Simulation summary

* Si(100)-(2×1) with two Cl atoms per dimer, one at each end, S atom (in Cl2S, which has no bond to the surface; bonded to 2 Cl) of reacted SOCl2 (split into Cl2S (with no bond to the surface) and O (on Si)), surface coverage 0.85 nm⁻²: PBEsol ΔSCF on r²SCAN+rVV10 geometries (remark: not checked against measurements; other products may be lower; less sure, as electrons probably drifted into a level that the hole pulls down) S 2p3/2 core-electron binding energy shift (ΔCEBE) from S attached to O and 2 Cl in gaseous SOCl2 -4.08 eV